DFT results

crystal & symmetry & method & compression modulus [GPa] \\
\hline
SnHgAg₂Te₄ & I4̄2m, no. 121 & r2SCAN+rVV10 & 44 \\
La$_{4}$Si$_{2}$TeS & R$\bar{3}$m, No. 166 & r2SCAN+rVV10 & 61 \\
Sc$_{2}$Mg$_{7}$Sn & P4/mmm, No. 123 & r2SCAN & 46 \\
Li$_{2}$Cu$_{2}$HgZnSnSiS$_{8}$ & P2, No. 3 & r2SCAN & 58 \\
Li$_{2}$VF$_{6}$ & Pnma, No. 62 & r2SCAN+rVV10 & 34 \\
Li8Cd4InSn2SbTe16 & Pm & r2SCAN & 25 \\
TaS5 & P21/m & r2SCAN+D4 & 31 \\
cesium tellurate (Cs$_{2}$TeO$_{4}$) & Pnma, No. 62 & r2SCAN+rVV10 & 25 \\
MgVSi$_{2}$O$_{6}$ & P2$_{1}$/c, No. 14 & r2SCAN+U & 118 \\
Ni₁₂Zn₆GdNaO₃₂ & Cm & r2SCAN+U & 160 \\
Sr$_{3}$Cr$_{2}$Ge$_{3}$O$_{12}$ & Ia$\bar{3}$d, No. 230 & r2SCAN+rVV10 & 146 \\
Li$_{7}$GaNb$_{8}$O$_{16}$ & P$\bar{3}$m1, No. 164 & r2SCAN & 157 \\
Ti2Si & Immm & r2SCAN & 144 \\
ordered Sr$_{0.5}$Ca$_{0.5}$F$_{2}$ & P4/mmm, No. 123 & r2SCAN & 81 \\
type-I clathrate Ge$_{15}$P$_{8}$Te$_{4}$ & - & r2SCAN+rVV10 & 82 \\
CuMg7Zn8Be15AlTe32 & P-42m & r2SCAN & 50 \\
SrCa12Bi4Se2Br10 & I4/mmm & r2SCAN & 31 \\
K3TaO4 & Pnma & r2SCAN & 35 \\
Bi$_{7}$Se$_{11}$ & P$\bar{3}$m1, No. 164 & r2SCAN+rVV10 & 34 \\
Ce$_{2}$Ta$_{2}$C$_{3}$ & C2/m, No. 12 & PBEsol & 186 \\
Cs$_{2}$ZnInBi$_{2}$ & P3m1, No. 156 & r2SCAN+rVV10 & 22 \\
Ti$_{4}$MoB$_{2}$HTe & C2/m, No. 12 & r2SCAN & 180 \\
Li$_{2}$Zn$_{3}$SnS$_{6}$ & P$\bar{4}$2$_{1}$m, No. 113 & r2SCAN & 52 \\
BaLaHOF$_{2}$ & P2$_{1}$/m, No. 11 & r2SCAN+rVV10 & 71 \\